formula  space group  case  functional  remark  result  measured
BeS  P-3m1, no. 164  -  PET-OMat-S+D3(BJ) (machine-learned potential)  -  incompressibility 44 GPa  BeS (F-43m): bulk modulus = 105 GPa
hexagonal Mn3Sn  P63/mmc  Li substituting for Sn, 1 in 6  r2SCAN  doubtful: the cell may not be fully relaxed  ΔE_sub 1.59 eV  -